Compound; Space group; Theory; Calculated least direct gap [eV]; Density [g/cm³]; Energy above competing phases [meV/atom]
LaCO; C2/m, monoclinic; HSE06 hybrid DFT; 4.49; 5.38; 46